Computed values

crystal & symmetry & system & functional & remark & highest zone-center phonon [cm⁻¹] \\
\hline
Cd5OSe4 & I-4m2 & - & DFT-LDA & without LO-TO splitting & 385 \\
ordered Cd₀.₂₅Hg₀.₂₅Zn₀.₅Se & Cm, #8 & - & r2SCAN meta-GGA & without LO-TO splitting & 207 \\
Pd₂B & Pnnm, #58 & uniaxially strained by +1% along [001] & r2SCAN meta-GGA & without LO-TO splitting & 564 \\
Li₂CrOF₅ & Cm, #8 & - & HSE06 hybrid DFT & without LO-TO splitting & 1052 \\
zinc-blende MnN & F-43m & - & PET-OMat-S (machine-learned potential) & without LO-TO splitting & 551 \\
AlB2-type titanium diboride & P6/mmm, #191 & uniaxially strained by -1.5% along [11-20] & CHGNet 0.3.0 (machine-learned potential) & without LO-TO splitting & 779 \\
KIrS₂ & R3m, #160 & - & DFT (PBEsol) & without LO-TO splitting & 345 \\
Ba₂MnTeO₆ & Fm-3m, #225 & - & DFT (PBEsol) & not the ground state; doubtful: the k-mesh, or the interpolation on it, may be too coarse; without LO-TO splitting & 565 \\
WMoRu4Rh2 & Amm2 & - & PET-OMAD-S (machine-learned potential) & without LO-TO splitting & 259 \\
LiAgGa₂S₄ & I-4, #82 & - & MACE-MPA-0 (machine-learned potential) & without LO-TO splitting & 341 \\
In₃BN₂P₂ & P3m1, #156 & - & DFT (PBEsol) & without LO-TO splitting & 908 \\
CsYBiH & P3m1, #156 & - & DFT-LDA & without LO-TO splitting & 1254 \\
silver metaphosphate & C2/m, #12 & - & DFT (PBEsol) & without LO-TO splitting & 865 \\
In₄N₃P & Cm, #8 & - & DFT (PBEsol) & without LO-TO splitting & 507 \\
MgPd₃Ag₂ & P-3m1, #164 & - & r2SCAN meta-GGA & without LO-TO splitting & 243 \\
Hf₂ZnGa₅ & Cmmm, #65 & - & DFT (PBEsol) & without LO-TO splitting & 227 \\
ordered PtSi₀.₇₅Ge₀.₂₅ & Pm, #6 & uniaxially strained by -3% along [001] & r2SCAN meta-GGA & without LO-TO splitting & 409 \\
AgSeO₃ & P2₁/m, #11 & (001) biaxial strain, ε∥ = +4.5%, ε⊥ = 0 & HSE06 hybrid DFT & without LO-TO splitting & 889 \\
Cs₃SeO₄H & P-43m, #215 & in the Cs₃SO₄H lattice & DFT (PBEsol) & without LO-TO splitting & 828 \\
1T-titanium(IV) sulfide & - & uniaxially strained by +2% along [11-20] & r2SCAN+D3(BJ) & without LO-TO splitting & 373 \\
Ca₃BPO₃ & P6₃/mmc, #194 & - & PET-MAD-S 1.6 (machine-learned potential) & without LO-TO splitting & 1281 \\
SrGeAs₂O₈ & C2/m, #12 & - & MACE-MPA-0 (machine-learned potential) & without LO-TO splitting & 886 \\
MnTiF6 & Fm-3m & -1% uniaxial strain along [111] & MACE-MPA-0 (machine-learned potential) & without LO-TO splitting & 630 \\
BaVN₃ & Cmcm, #63 & external pressure of 8 GPa & PET-MAD-S 1.6 (machine-learned potential) & without LO-TO splitting & 1215 \\
SrCu₂SiSe₂Te₂ & C2, #5 & - & HSE06 hybrid DFT & without LO-TO splitting & 411 \\
LaMnBiO₆ & P312, #149 & - & PET-OMat-S (machine-learned potential) & not the ground state; without LO-TO splitting & 600 \\
ordered HgSe₀.₂Te₀.₈ & R3m, #160 & - & r2SCAN meta-GGA & without LO-TO splitting & 158 \\
Ba2SrNSb & P4/mmm & on the lattice of Ba2SrNBi & DFT-LDA & without LO-TO splitting & 152 \\
Ti₆Nb₂VZn₃ & Cmmm, #65 & (001) biaxial strain, ε∥ = +2.4%, ε⊥ = 0 & r2SCAN meta-GGA & without LO-TO splitting & 244 \\
SrSn₂Te₃ & P-3m1, #164 & - & MACE-MPA-0 (machine-learned potential) & without LO-TO splitting & 143 \\
Pb₂HgSe₂Te & P-3m1, #164 & - & DFT (PBEsol) & without LO-TO splitting & 135 \\
MgTiRuIr & F-43m, #216 & - & r2SCAN meta-GGA & without LO-TO splitting & 346 \\